{"compound": "NiCoIn2Sb2", "space_group": "R3m", "system": "(10-10) plane strained biaxially by +1%, remaining dimensions unchanged", "method": "N12", "N(E) within ~0.2 eV of E_F [states/eV per atom]": 0.391, "strain energy per atom [meV atom⁻¹]": 2.425, "average in-plane normal stress (+ tensile, − compressive) [GPa]": 2.112}
{"compound": "TiMo7", "space_group": "P4/mmm", "system": "-2% biaxial strain in the (001) plane", "method": "BLYP", "N(E) within ~0.2 eV of E_F [states/eV per atom]": 0.527}
{"compound": "Cr6O", "space_group": "P-31m", "method": "LDA", "N(E) within ~0.2 eV of E_F [states/eV per atom]": 1.027}
{"compound": "Pt3S2Se2Te2", "space_group": "P3m1", "method": "r2SCAN+rVV10", "N(E) within ~0.2 eV of E_F [states/eV per atom]": 0.351}
{"compound": "PtRu3", "space_group": "Pm-3m", "method": "r2SCAN+rVV10", "N(E) within ~0.2 eV of E_F [states/eV per atom]": 0.955, "mean Fermi speed [10⁵ m/s]": 6.377}
{"compound": "AlPtW6", "space_group": "Pm-3", "method": "r2SCAN", "N(E) within ~0.2 eV of E_F [states/eV per atom]": 0.389}
{"compound": "AlIr2TaSr", "space_group": "I-4m2", "method": "PBEsol+SOC", "N(E) within ~0.2 eV of E_F [states/eV per atom]": 0.695}
{"compound": "AlMg3Ba2", "space_group": "R-3m", "method": "HSEsol", "N(E) within ~0.2 eV of E_F [states/eV per atom]": 0.663, "VRH shear modulus G [GPa]": 16.40, "Young's modulus (Voigt–Reuss–Hill average) [GPa]": 41.00, "single-crystal elastic constant C11 [GPa]": 49.48, "single-crystal elastic constant C12 [GPa]": 17.69, "single-crystal elastic constant C13 [GPa]": 15.79}
{"compound": "InPdHf", "space_group": "P63/mmc", "method": "PBEsol", "N(E) within ~0.2 eV of E_F [states/eV per atom]": 0.533, "direction-averaged Drude plasma frequency [eV]": 5.313, "in-plane Drude plasma frequency [eV]": 3.437, "intraband plasma frequency ω_p (E ∥ c) [eV]": 7.813, "orientationally averaged ρλ figure of merit [10⁻¹⁶ Ω m²]": 10.78, "bulk resistivity × MFP, basal plane [10⁻¹⁶ Ω m²]": 23.78}
{"compound": "InCa3O", "space_group": "Pm-3m", "system": "under 2 GPa", "method": "rMS-RPBEl", "N(E) within ~0.2 eV of E_F [states/eV per atom]": 0.658}
{"compound": "Ni2RhTi", "space_group": "I4/mmm", "system": "under 4.5 GPa", "method": "TPSS", "N(E) within ~0.2 eV of E_F [states/eV per atom]": 0.963, "mean Fermi speed [10⁵ m/s]": 1.994, "DOS spin polarization near E_F [%]": -38.49, "highest spin moment of any atom [Bohr magnetons]": 0.357}
{"compound": "Zn2Pt3Sb", "space_group": "P-3m1", "method": "OFR2", "N(E) within ~0.2 eV of E_F [states/eV per atom]": 0.310}